| Crystal | Space group | Functional | Remark | Energy of mixing from MgCd3O4 and MgZn3O4 in the Pmmm structure [meV/atom] |
|---|---|---|---|---|
| MgZnCd2O4 | Pmmm | MS-B86bl | doubtful: the cell and its end members may not have kept one structure | 88.39 |